## tetragonal Cs2SrCdAs2 (space group P-4m2), germanium replacing arsenic, substituted fraction x = 1/16
SevenNet-l3i5 (machine-learned potential) results
substitution energy E_sub: 1.4 eV

## triclinic PbCdSeTe (space group P1), indium replacing lead (next to 3 Se), substituted fraction x = 1/9
HSE results
remark: doubtful: it includes the strain energy of another functional's geometry
substitution energy E_sub: 0.5 eV

## CsIn3 (space group F222), Ga substituting for In (6-fold site), 1 in 18
PET-OMAD-S (machine-learned potential) results
substitution energy E_sub: 0.1 eV

## triclinic Rb2B2Se7 (space group P-1), aluminum replacing boron, substituted fraction x = 1/8
GGA-PBEsol results
substitution energy E_sub: -1.4 eV